Simulation summary

We ran HSE06+D3(BJ) on monoclinic AgAu3TeSe [Cm, no. 8] (remark: doubtful: it includes the strain energy of another functional's geometry) and found that its energy of mixing from Ag4TeSe and Au4TeSe in the P4mm structure is -17.07 meV/atom.